{"formula": "(110) RuB surface", "sg": "I41md", "case": "9.0 Å thick film", "xc": "rMS-RPBEl", "remark": "doubtful: it includes the strain energy of another functional's geometry", "γ_surf [J/m2]": 2.9}
{"formula": "(100) LaNiSiN surface", "sg": "P4/nmm", "case": "5.7 Å thick film", "xc": "LDA", "remark": "doubtful: it includes the strain energy of another functional's geometry", "γ_surf [J/m2]": 1.8}